DFT results

DFT (PBEsol) gives KInO2 [Pna21] a lowest optical phonon frequency at Γ (imaginary shown as negative) of 72.78 1/cm, a one-third of the trace of the high-frequency dielectric tensor of 3.696 and a directionally averaged long-wavelength refractive index of 1.922.

SG4 predicts that TiNbSiC [P63mc] has a N(E) within ~0.2 eV of EF of 0.396 states/eV per atom.

DFT-LDA predicts that HfMnCoRh [F-43m] has an E_f of -0.29 eV/atom.

SevenNet-0 (machine-learned potential) gives Ba2NiAgN [P4/mmm] a G_VRH of 16.74 GPa, a polycrystalline Young's modulus (Hill) of 44.56 GPa, an elastic stiffness c11 of 69.61 GPa, an elastic stiffness c12 of 25.95 GPa, an elastic stiffness c13 of 20.55 GPa and an elastic stiffness c33 of 133.6 GPa.